N on O's site with added H near the interface of amorphous Al2O3 on bixbyite In2O3(001), 7.2 Å into the bixbyite In2O3 from interface 1 by HSE (remark: one site in one model; the passivant doesn't stay bonded at the defect; this method missed its lab check) -> E(+3/0) − EV in bixbyite In₂O₃ 1.22 eV